Computed values

HSE06 on r2SCAN geometries predicts that an O atom (bonded to 1 Ga and 3 Zn; 3.48 Å from the defect) at an O vacancy holding two H (charge +2; as one H on metal and a hydroxyl; the missing O was bonded to 2 Ga and 1 Zn; nearest metals Ga at 1.4 Å, Zn at 1.9 Å, Ga at 2.3 Å, Zn at 3.6 Å and Zn at 3.6 Å) in amorphous gallium-zinc oxide (1:5 Ga:Zn) (remark: such values missed their lab check; a learned potential made the glass; includes a lasting rearrangement of the glass) has a quadrupole coupling C_Q of ¹⁷O of -3.61 MHz. transition-state theory on rev-vdW-DF2//r2SCAN+rVV10 predicts that the reaction [C2H3O2]* + Mo(CO)6 → [C2H3O2]Mo(CO)5* + CO at a full inhibitor layer of acetic acid (bound by AcOH + OH* → C2H3O2* + H2O; 3.4 per nm²), less one molecule per cell, on amorphous SiO$_2$ with 4.1 OH/nm² (surface cell area 1.45 nm², p = 10 Pa) (remark: not checked against measurements; one patch of a glass that a learned potential made; the slab has a lower form; with estimated vibrations) has a log10 of the net rate per site in s⁻¹, ignoring competing reactions (150 °C) of -10.8, a log10 of the net rate per site in s⁻¹, ignoring competing reactions (250 °C) of -8.6 and a log10 of the net rate per site in s⁻¹, ignoring competing reactions (350 °C) of -7.1. DFT-r2SCAN gives hydrogen trapped by the ruthenium vacancy in RuSi (ruthenium monosilicide) (Pm-3m, cubic) (remark: not checked against measurements) a log10 of the vacancies per host atom needed to trap half of the H (100 °C) of -14.0, a log10 of the vacancies per host atom needed to trap half of the H (400 °C) of -7.9 and a log10 of the vacancies per host atom needed to trap half of the H (800 °C) of -5.0. PBE0-D4//rev-vdW-DF2 predicts that solid Ni(C10H20N3S2)2 (C10H20N3S2 has SMILES CCN(CC)C(=S)N=C([S-])N(CC)CC) (molecular crystal, space group P-1, 2 formula units per primitive cell) (remark: the same calculation in rev-vdW-DF2 missed its lab check on differences between like compounds; melting and decomposition are ignored; this method overstates metal-organics' vapor pressures, on average over tenfold; a very soft mode may overstate the entropy and pressure) has a log10 of the vapor pressure in Pa (25 °C) of -12.3, a log10 of the vapor pressure in Pa (275 °C) of 3.0, a log10 of the vapor pressure in Pa (325 °C) of 4.5, a log10 of the vapor pressure in Pa (375 °C) of 5.7 and a sublimation temperature at a vapor pressure of 1 Torr of 524 K.